Crystal & Symmetry & Functional & Remark & Result \\
\hline
V12FeGe3 & Pmmm & r2SCAN & - & number of electrons in occupied 3d states per V atom 4.0; centroid of the occupied V 3d PDOS (E$_F$ = 0) -1.65 eV; number of electrons in occupied 3d states per Fe atom 6.8; centroid of the occupied Fe 3d PDOS (E$_F$ = 0) -2.40 eV; number of electrons in occupied 4s states per Ge atom 1.3; centroid of the occupied Ge 4s PDOS (E$_F$ = 0) -9.76 eV \\
Pt6Cu5B & Immm & r2SCAN & - & Drude plasma frequency 5.08 eV; Fermi velocity v$_F$ (rms) 5.32 ×10⁵ m/s; ρλ 11.3 ×10⁻¹⁶ Ω m²; lowest Drude plasma frequency 4.65 eV; maximum plasma energy ħω_p 5.58 eV; resistivity × MFP along the best axis 9.71 ×10⁻¹⁶ Ω m² \\
La$_3$GeSb & Cmcm, no. 63 & r²SCAN+rVV10 & - & magnitude of C$_Q$(Sb) 103 MHz; highest Sb NQR frequency 29.5 MHz \\
Tm$_2$Co$_2$Al & Immm, no. 71 & r2SCAN & - & number of electrons in occupied 5d states per Tm atom 2.2; centroid of the occupied Tm 5d PDOS (E$_F$ = 0) -2.22 eV; number of electrons in occupied 3d states per Co atom 7.9; centroid of the occupied Co 3d PDOS (E$_F$ = 0) -1.90 eV; number of electrons in occupied 3p states per Al atom 2.4; centroid of the occupied Al 3p PDOS (E$_F$ = 0) -2.68 eV \\
ZnSbF$_5$ & C2/c, no. 15 & r2SCAN & - & single-crystal elastic constant C46 -4.7 GPa \\
Y$_2$Ni$_3$RhGa$_4$ & P$\bar{4}$m2, no. 115 & r2SCAN & - & yttrium 4d density of states at the Fermi energy per eV per yttrium atom 0.78; nickel 3d density of states at the Fermi energy per eV per nickel atom 0.51; rhodium 4d density of states at the Fermi energy per eV per rhodium atom 0.35; gallium 4s density of states at the Fermi energy per eV per gallium atom 0.045; gallium 4p density of states at the Fermi energy per eV per gallium atom 0.46 \\
La2MnVO6 & P21/c & r²SCAN+U & - & valence-band hole effective mass at an angle of 6° to the reciprocal axis c* 0.90 m_0; hole effective mass along [010] 1.1 m_0; valence-band hole effective mass at an angle of 6° to a 1.1 m_0 \\
Rh5Pd & P4/mmm & r2SCAN & - & Drude plasma frequency 7.65 eV; Fermi velocity v$_F$ (rms) 4.60 ×10⁵ m/s; ρλ 4.24 ×10⁻¹⁶ Ω m²; lowest Drude plasma frequency 7.02 eV; maximum plasma energy ħω_p 7.95 eV; resistivity × MFP along the best axis 3.88 ×10⁻¹⁶ Ω m² \\
AgFeV$_2$O$_7$ & P$\bar{1}$, no. 2 & r²SCAN+U & - & incompressibility 90 GPa \\
PdZnIn & I4/mmm, no. 139 & r2SCAN & metallic, and in good metals electrons carry most of the heat & bulk/shear modulus ratio 3.68; longitudinal wave speed c$_L$ 3.84 km/s; transverse sound velocity 1.72 km/s; average sound velocity 1.94 km/s; T$_{Debye}$ 222 K; κ$_{min}$ 0.60 W m-1 K-1 \\
Tl$_2$Sr$_2$NpO$_6$ & C2/m, no. 12 & r2SCAN & - & VB1–VB2 splitting in the spin channel of the VBM 0.41 eV; energy offset to the valence-band maximum of the other spin channel 0.39 eV \\
Ba$_4$Ag$_6$F$_{19}$ & I23, no. 197 & r2SCAN & - & mean Ag Bader volume 15.3 Å³; mean Ba Bader volume 23.4 Å³; mean F Bader volume 14.2 Å³ \\
Tl$_3$PaPu$_3$Se$_8$ & R$\bar{3}$m, no. 166 & r²SCAN+rVV10 & - & magnitude of the Pa spin magnetic moment with spin-orbit coupling 0.80 Bohr magnetons; magnitude of the Pu spin magnetic moment with spin-orbit coupling 4.67 Bohr magnetons \\
V$_6$WCo & Pm$\bar{3}$, no. 200 & r2SCAN & - & average Bader charge of V 0.54 e; average Bader charge of W -1.75 e; average Bader charge of Co -1.49 e \\
GdCoC & P42/mmc & r2SCAN & - & centroid of the occupied C 2p PDOS (E$_F$ = 0) -3.12 eV \\
Sb$_4$Se$_3$ & R$\bar{3}$m, no. 166 & r²SCAN+rVV10 & - & incompressibility 36 GPa \\
Y$_2$CuScTe$_5$ & Cmc2$_1$, no. 36 & r²SCAN+rVV10 & - & electron band mass 0.45 m_0 \\
LiBa$_4$Y$_2$Cu$_5$O$_{14}$ & Fmm2, no. 42 & r2SCAN & - & barium 5d density of states at the Fermi energy per eV per barium atom 0.017; yttrium 4d density of states at the Fermi energy per eV per yttrium atom 0.005; copper 3d density of states at the Fermi energy per eV per copper atom 0.27; oxygen 2p density of states at the Fermi energy per eV per oxygen atom 0.23 \\
LaPd$_4$Ge & Cmmm, no. 65 & r2SCAN & - & single-crystal elastic constant C11 185 GPa; single-crystal elastic constant C12 103 GPa; single-crystal elastic constant C13 101 GPa; single-crystal elastic constant C22 200 GPa; single-crystal elastic constant C23 112 GPa; single-crystal elastic constant C33 219 GPa \\
NdPdSb & P6$_3$/mmc, no. 194 & r2SCAN & - & incompressibility 90 GPa \\
C$_{18}$H$_{18}$N$_2$S$_2$ & Cc, no. 9 & r²SCAN+rVV10 & - & formation energy -0.03 eV atom⁻¹ \\
Y2MgPtO6 & R3 & r2SCAN & - & energy spacing of the two uppermost valence bands 0.29 eV \\
Y3In3HfSe8 & R-3m & r²SCAN+rVV10 & - & m$_e$* (DOS) 0.97 m_0; effective density of states at the conduction band edge at room temperature 2.4e+19 per cm³; E$_{CB2}$ − E$_{CB1}$ 0.31 eV; effective hole mass 0.25 m_0; DOS effective mass m*$_{DOS}$ (holes) 0.28 m_0; effective density of states in the valence band at room temperature 3.8e+18 per cm³ \\
SrMg$_2$WN$_4$ & Pmn2$_1$, no. 31 & r2SCAN & - & single-crystal elastic constant C11 192 GPa; single-crystal elastic constant C12 110 GPa; single-crystal elastic constant C13 92.9 GPa; single-crystal elastic constant C22 128 GPa; single-crystal elastic constant C23 52.8 GPa; single-crystal elastic constant C33 177 GPa \\